Simulation summary

Calculations on a Zn atom (bonded to 4 O; to 5 O without the defect; 2.58 Å from the defect) at an O vacancy holding one H (charge +1; as H on metal; the missing O was bonded to 2 Ga and 2 Zn; nearest metals Ga at 1.8 Å, Zn at 2.1 Å, Ga at 2.4 Å, Zn at 2.6 Å and Ga at 3.4 Å) in non-crystalline Ga-Zn oxide of metal composition Ga:Zn = 2:1 with HSE06 on r2SCAN geometries (remark: such values missed their lab check; a learned potential made the glass) yield a ⁶⁷Zn quadrupolar coupling constant C_Q of -31.1 MHz.
With PBE0-D3(BJ)/SMD//B3LYP-D4, we obtain for the aqueous reaction HF + [Si(OH)3(OAl(OH)3)]⁻ → Si(OH)4 + [AlF(OH)3]⁻ (undissociated molecules at 1 mol/L in pure water, no explicit solvent) (remark: checked against only a few measurements; the continuum hydrates HF too weakly; continuum solvation is poor at so high a charge) a change in Gibbs energy on reaction at 25 °C of -39.5 kJ mol⁻¹.
Calculations on interstitial carbon in beta-trisilicon tetranitride (net spin 0 μB at charge +2 and 1 μB at charge +1) with r2SCAN meta-GGA (remark: such values missed their lab check) yield a PL FWHM (0 K, electron capture, initial charge +2) of 0.40 eV.
Calculations on N on O's site in amorphous In-Ga-Zn oxide (In:Ga:Zn = 1:4:1) (at an O site originally bonded to Zn at 1.96 Å, Zn at 1.98 Å, Ga at 2.02 Å, In at 2.17 Å) with DD-PBE0 (remark: a learned potential made the glass; not checked against measurements, and a related check on crystals missed; a single hole may be bound too weakly; one site in one model) yield a trap depth Ec − Et (0/−) of 1.85 eV and a trap level Et − Ev (0/−) of 2.29 eV.
Calculations on the gas-phase dissociation AsH2(OiPr) → AsH2 + OiPr with B2GP-PLYP-D3(BJ)//ωB97X-D3(BJ) (remark: not checked against measurements) yield a bond dissociation energy at 0 K of 2.89 eV.
Calculations on the gas-phase reaction Nb(NtBu)(NMe2)3 → Nb(NtBu)(NMe2)2 + NMe2 with ωB97M-V//PBE0-D3(BJ) (remark: not checked against measurements) yield an enthalpy of bond dissociation at 298 K of 347.4 kJ mol⁻¹, a ΔG (298 K, 1 bar) of 284 kJ mol⁻¹, a ΔG (500 K, 1 bar) of 241 kJ mol⁻¹ and a ΔG (700 K, 1 bar) of 198 kJ mol⁻¹.
With r2SCAN+rVV10//rev-vdW-DF2, we obtain for CO2 adsorbed at the Si-terminated (011) face of MnP-structured RhSi, with axes b < a < c (remark: the same calculation in rev-vdW-DF2 missed its lab check on binding energies) a ΔG_ads (harmonic approximation, 200 °C, 10 Pa) of 0.25 eV, a ΔG_ads (harmonic approximation, 300 °C, 10 Pa) of 0.49 eV and a ΔG_ads (harmonic approximation, 400 °C, 10 Pa) of 0.73 eV.
Calculations on gaseous CHFBr2 (name: dibromofluoromethane) with binary-encounter-Bethe (BEB) theory on Hartree-Fock orbitals with an ωB97M-V threshold (remark: not checked against measurements) yield a total cross section for ionization by electron impact at 100 eV of 9.93 Å², a total cross section for ionization by electron impact at 200 eV of 7.86 Å², a total cross section for ionization by electron impact at 500 eV of 4.62 Å² and a total cross section for ionization by electron impact at 1000 eV of 2.80 Å².
With r2SCAN meta-GGA, we obtain for interstitial O in a stack of orthorhombic Hf0.5Zr0.5O2 between TiN(111) electrodes with 5.6 more O per nm² (5.5 Å from the electrode's outer plane at interface 1, in the orthorhombic Hf0.5Zr0.5O2, 6.3×10¹³ per cm²) (remark: one site in one model) a Bader charge transfer from defect to electrode, in electrons gained by the electrode of -0.78, a Q_Bader(O) of -1.28 e and a nearest-neighbour distance of the O atom (O–Zr) of 2.07 Å.
Calculations on an isolated system of one neutral vanadium atom and one neutral platinum atom (lowest electronic state found, head-on collision, by centre-of-mass energy) with scalar-relativistic Hartree-Fock (remark: not checked against measurements; lacks spin-orbit coupling, which matters here) yield a r_min(E = 1 eV) of 2.000 Å, a r_min(E = 3 eV) of 1.829 Å, a r_min(E = 10 eV) of 1.573 Å, a r_min(E = 30 eV) of 1.335 Å and a r_min(E = 100 eV) of 1.081 Å.
With r2SCAN+rVV10, we obtain for La,F-codoped polar orthorhombic Hf0.5Zr0.5O2 (Pca2₁) with La on 6.25% of cation sites and F on 3.12% of anion sites (stress-free, one quasi-random Hf15Zr15La2O62F2 cell, uniform polarization reversal with the polar and spacer layers swapping roles) (remark: not checked against measurements; the band's highest image may be no saddle; another path to the same state is lower) a switching barrier Eb of 83.1 meV per formula unit.
Calculations on the mean spectrum of 8 random O atoms in glassy In2O3 (defect-free, quenched sample 1, 1 eV broadening, energy scale calibrated to ZnO's measured peak) with r2SCAN with half a core hole (remark: such values missed their lab check; a learned potential made the glass) yield an O K-edge absorption onset at a cross section of 0.25 Mb of 531.47 eV, a center of gravity of the O K-edge absorption from 528 to 548 eV of 538.25 eV, an O K-edge NEXAFS peak position (1st of 2) of 533.5 eV and an O K-edge photoabsorption peak location (no. 2 of 2) of 538.2 eV.
Calculations on tetragonal PdCoP (P4/nmm) (r2SCAN structure) with HSE06 + Boltzmann transport with a constant relaxation time (remark: the same calculation in r2SCAN missed its lab check on Hall coefficients for a constant mean free path; the mean Hall coefficient's sign depends on the scattering that is assumed) yield a normal Hall coefficient at 295 K (low field along a, negative for n-type conduction) of 5.37 ×10⁻¹⁰ m³/C, a weak-field ordinary Hall constant at 295 K for a c-axis field (positive if hole-like) of -4.95 ×10⁻¹⁰ m³/C and an orientationally averaged weak-field ordinary Hall coefficient at 295 K of 1.93 ×10⁻¹⁰ m³/C.
With DD-PBE0, we obtain for the N_O defect in amorphous Ga2O3 (at an O site originally bonded to Ga at 1.83 Å, Ga at 1.90 Å, Ga at 1.93 Å) (remark: a learned potential made the glass; not checked against measurements, and a related check on crystals missed; one site in one model) a ΔE for filling V_O with ½N2 (q = 0 → -1, EF = E_CBM, negative if favorable) of -1.57 eV and a ΔE for filling V_O with ½N2 (q = +2 → -1, EF = E_CBM, negative if favorable) of -4.64 eV.
Calculations on the fluorinated (0001) surface of wurtzite ZnO (5.6 bridging fluorine atoms per nm²) after exchanging 1.8 oxygen atoms per nm² for 2 fluorine atoms apiece (1.08 nm² cell) with r2SCAN+rVV10 (remark: a rebuilt layer, which a real surface needn't reach; the polar slab has an unscreened field) yield a mean QTAIM (Bader) atomic charge of added F bonded to 3 Zn of -0.77 e and a r(F-Zn), average bond length for added F atoms bonded to 3 Zn of 2.091 Å.
Calculations on an ordered alloy with Se on 1 of 16 Si sites in Si (Fd-3m) (neutral Si15Se cell of symmetry F-43m, in tension along [111], other stresses relaxed) with r2SCAN meta-GGA (remark: the structure may change to another form before the highest stress) yield a σ_true (tension, ε = 15%) of 16.0 GPa, a σ_true (tension, ε = 17.5%) of 16.6 GPa, a σ_true (tension, ε = 18.8%) of 16.4 GPa and a σ_true (tension, ε = 20%) of 15.5 GPa.
With HSE06 on r2SCAN geometries, we obtain for an O atom (bonded to 2 In and 2 Zn; 3.62 Å from the defect) at an O vacancy (charge +2; the missing O was bonded to 1 In, 1 Ga and 1 Zn; nearest metals In at 2.3 Å, Zn at 2.4 Å, Ga at 2.8 Å, In at 3.1 Å and Ga at 3.4 Å) in low-density non-crystalline InGaZnO4 (mass density 5.24 g/cm³) (remark: such values missed their lab check; a learned potential made the glass) a ¹⁷O NMR quadrupolar coupling parameter C_Q of 4.27 MHz.
Calculations on an isolated system of one neutral silicon atom and one neutral platinum atom (lowest electronic state found, the interaction energy over the bare nuclei's repulsion) with scalar-relativistic r2SCAN (remark: not checked against measurements; lacks spin-orbit coupling, which matters here) yield a φ(r = 0.9 Å) of 0.0111, a φ(r = 1 Å) of 0.00761, a φ(r = 1.1 Å) of 0.00511, a φ(r = 1.2 Å) of 0.00335, a φ(r = 1.3 Å) of 0.00208 and a φ(r = 1.4 Å) of 0.00117.
With rev-vdW-DF2 on r2SCAN+rVV10 geometries, we obtain for one NH3 molecule in a-C:H with a hydrogen content of 36 at.% (simulation cell C96H54) (at one cell's lowest site, centred 2.6 Å from the nearest atom of the undisturbed glass, closest contact H to H 2.43 Å) (remark: not checked against measurements; the glass is a bond-switching model; for the intact gas, which may also react with the glass) an incorporation energy E_inc (free-gas reference, negative means bound) of -0.54 eV.
Calculations on the gas-phase ion-pair formation e⁻ + HfF3(NMe2) → HfF3⁺ + NMe2⁻ + e⁻ with PBE0-D3(BJ)//ωB97X-D3(BJ) (remark: not checked against measurements) yield a thermodynamic threshold energy at 0 K of 11.63 eV.
With HSE06-D3(BJ)//r2SCAN+rVV10, we obtain for the reaction O-H* + O-HfI3* → (O)2HfI2* + HI (later ligand exchange; following O-H* + HfI4 → O-HfI3* + HI; the grafted Hf is bonded to one O and one OH of the surface) on non-crystalline SiO2 with 4.1 surface OH per nm² (1.45 nm² cell) (remark: not checked against measurements; one patch of a glass that a learned potential made) a ΔE to the non-interacting products (reaction energy) of 0.77 eV, an overall reaction energy to separated products, best site found of 0.64 eV, an energy change of reaction up to the adsorbed products of 0.24 eV and a desorption energy of the gas-phase product of 0.53 eV.
With RPBE//r2SCAN+rVV10, we obtain for the reaction Br(g) → Br(surface) on Cu(100) + 3.9 Br/nm² (adsorbed on the bare surface) (1.01 nm² cell) (remark: r2SCAN+rVV10 missed its lab check) an average reaction energy from zero to this coverage of -2.67 eV.
Calculations on a rutile TiO2 supercell (8 formula units) with 1 Al and 1 Ta substituting for Ti atoms (lowest arrangement found, (001) film at -2% biaxial strain, space group Cm, the ideal rutile cell's axes a ≤ b) with PBEsol on r2SCAN+rVV10 geometries (remark: not checked against measurements) yield a mean Born dynamical charge of titanium in the a direction of 6.21 e, a bb component of the Born effective charge tensor averaged over Ti sites of 6.21 e, a mean titanium Born dynamical charge along c of 6.91 e, a mean Born dynamical charge of aluminum in the a direction of 3.63 e, a bb component of the Born effective charge tensor averaged over Al sites of 3.63 e and a mean aluminum Born dynamical charge along c of 4.18 e.
Calculations on interstitial titanium in cubic ZrN (zirconium(III) nitride) (Fm-3m) with optB86b-vdW on r2SCAN geometries (remark: not checked against measurements) yield a heat of solution of Ti from bulk titanium of 8.03 eV.